First-principles data

compound  space group  theory  remark  E_g^dir − E_g (DD-r2SCANH) [eV]
chalcopyrite silver indium disulfide  I-42d, no. 122  DD-r2SCANH with spin-orbit coupling  -  0.00
Ba3O7Ti2  Fmm2, no. 42  DD-r2SCANH with spin-orbit coupling  -  0.12
xenotime yttrium(III) phosphate  -  DD-r2SCANH with spin-orbit coupling  -  0.16
alpha-dilithium oxide  -  DD-r2SCANH  -  0.53
Al2S2Te  I4_1md, no. 109  DD-r2SCANH with spin-orbit coupling  -  0.08
OsPS  P2_1/c, no. 14  DD-r2SCANH with spin-orbit coupling  -  0.42
ordered Cd0.5Zn0.5Te0.25Se0.75  C2, no. 5  DD-r2SCANH with spin-orbit coupling  -  0.00
HoAlO3  Pnma  DD-r2SCANH  4f levels left out  0.04
Ca3P6Si4  P2_1/m, no. 11  DD-r2SCANH  -  0.15
Ga4O7Sn  Pmn2_1, no. 31  DD-r2SCANH with spin-orbit coupling  -  0.35
Hg2S3Zn  Cmc2_1, no. 36  DD-r2SCANH with spin-orbit coupling  -  0.00
CuPN2  I-42d  DD-r2SCANH with spin-orbit coupling  -  0.28
BiInS3  P21/m  DD-r2SCANH with spin-orbit coupling  -  0.13
tetraphosphorus hexasulfide  P2_1/m, no. 11  DD-r2SCANH  -  0.14
Al2MgN4Si  I-42m, no. 121  DD-r2SCANH  -  0.20
GaN4NaSn2  I-42m, no. 121  DD-r2SCANH with spin-orbit coupling  -  0.00